Calculated properties

N8 Nb1 O4 Si7 (space group P1, #1), distant pair by LDA → computed width of the largest electronic gap close to E_F 2.579 eV, computed HOMO-LUMO gap 0.107 eV
ordered In₀.₅Al₀.₅P₀.₂₅Sb₀.₂₅As₀.₅ (space group Cmm2, #35) by LDA → computed VBM–CBM gap 0.40 eV
Sc₃Ge₄ (scandium germanide) (space group Cmcm, #63), Geᵢ× center, Ge-rich limit, 42-atom supercell by PET-OMAD-S (machine-learned potential) → formation energy 1.50 eV
ordered TaSi₀.₅Ge₀.₅ (space group Pmm2, #25), Ta_Si× center, 32-atom cell, chemical potentials of the pure elements by MS-PBEl (remark: doubtful: it includes the strain energy of another functional's geometry) → formation energy 0.85 eV
Zr2Ni2GaSb (space group I-42d) by PBEsol+U (remark: doubtful: the gap is so narrow that the bands may be inverted) → electron band mass 0.31 mₑ
W₅Mo₄ intermetallic, slab model of the (100) surface, ca. 9 Å thick, outermost tungsten exchanged for tantalum by MGGAC (remark: doubtful) → electronic DOS in a window of about ±0.2 eV centered on the Fermi energy 0.716 states/eV per atom
YRh2NiB (space group P2/m), Cu substituting for Ni, 1 in 6 by HISS → electronic DOS in a window of about ±0.4 eV centered on the Fermi energy 0.199 states/eV per atom
(311)-oriented L12 TiIr₃ surface (space group Pm3̄m, #221), 4.6 Å slab by HSE06 (remark: doubtful: it includes the strain energy of another functional's geometry) → E_surf 3.41 J/m^2
LaScNi₂Sn₂ intermetallic (space group P3̄m1, #164) by r2SCAN → lattice parameter along the a axis 4.444 angstrom, unit-cell parameter c 7.346 angstrom
Nb₃Mn₈Ir intermetallic (space group P3m1, #156), V_Nb× center (next to 1 Ir, 12 Mn and 3 Nb), 36-atom host supercell by PBEsol → electronic DOS in a window of about ±0.4 eV centered on the Fermi energy 1.226 states/eV per atom
LiNbO3-type ZnGeO₃ (space group R3c, #161), Au_Zn center, on 1 of 8 sublattice sites by HISS → computed width of the largest electronic gap close to E_F 3.124 eV, computed HOMO-LUMO gap 3.124 eV, net spin magnetic moment per cell 1 μ_B, max. atomic spin moment m_s 0.607 μ_B
Ta3Fe (space group Pm-3n) by HSE06 → electronic DOS in a window of about ±0.4 eV centered on the Fermi energy 0.499 states/eV per atom
La₂IrPd intermetallic (space group Fm3̄m, #225), (110) slab, 10.1 Å slab by r2SCAN → nearest-neighbor distance averaged over all atoms 2.880 angstrom, film thickness (nucleus to nucleus) 7.834 angstrom, minimum interatomic distance 2.809 angstrom
Ni₄Si (nickel silicide) (space group I4/m, #87), (110) slab, 11.5 Å slab by HSEsol (remark: doubtful: it includes the strain energy of another functional's geometry) → E_surf 2.67 J/m^2
HfCrPt₆ intermetallic (space group P4/mmm, #123) by r2SCAN → electronic DOS in a window of about ±0.4 eV centered on the Fermi energy 0.814 states/eV per atom, spin polarisation near the Fermi level 43.76 %, max. atomic spin moment m_s 3.381 μ_B
tetradymite-type Sb₂SeTe₂ (space group R3̄m, #166), Mo_Sb center, on 1 of 14 sublattice sites by LDA → net spin magnetic moment per cell 2.991 μ_B, max. atomic spin moment m_s 2.113 μ_B